First-principles data

Q: What does r2SCAN give for CaAu2Al3 (C2/m)?
A: The net magnetization is 0.0 μB per atom.

Q: What does PBEsol give for La23RhAl72 (P-6m2, hexagonal)?
A: The net magnetization is 0.0 μB per atom.

Q: What does r2SCAN give for Sc6Rh2Sn (Immm)?
A: The net magnetization is 0.0 μB per atom.

Q: What does r2SCAN give for Sr6MnO8 (Fm-3m, cubic)?
A: The net magnetization is 0.0 μB per atom.

Q: What does r2SCAN give for AgBi2As (P4mm, tetragonal)?
A: The net magnetization is 0.0 μB per atom.

Q: What does r²SCAN+rVV10 give for BaC2O2N4·3H2O (Pnma, orthorhombic)?
A: The net magnetization is 0.0 μB per atom.

Task: estimate the r2SCAN result for In9Sb8N (P1).
Answer: net magnetization 0.0 μB per atom

Task: estimate the r2SCAN result for NbNi2 (Fd-3m, cubic).
Answer: net magnetization 0.5 μB per atom

Task: estimate the r²SCAN+rVV10 result for InSbO4 (Cmmm).
Answer: net magnetization 0.0 μB per atom

Q: What does r²SCAN+U give for La2Mo2O7 (Pnnm)?
A: The net magnetization is 0.0 μB per atom.

Q: What does LDA give for C54 TiGe2?
A: The net magnetization is 0.0 μB per atom.

Task: estimate the r²SCANh result for PbZn15Ti16O48 (R3, rhombohedral).
Answer: net magnetization 0.0 μB per atom

Q: What does r²SCAN+U give for Cu3Mo2O8(OH)2 (P-1) (remark: the magnetic order is undecided)?
A: The net magnetization is 0.0 μB per atom.

Task: estimate the HSE06+D3 result for CdIn2GeSb4 (I-42m, tetragonal).
Answer: net magnetization 0.0 μB per atom

Q: What does r²SCAN+rVV10 give for Ag2HgSiSeS3 (Pc, monoclinic)?
A: The net magnetization is 0.0 μB per atom.

Task: estimate the r2SCAN result for Na2HoWO4(PO4) (Ibca) (remark: 4f moments left out).
Answer: net magnetization 0.0 μB per atom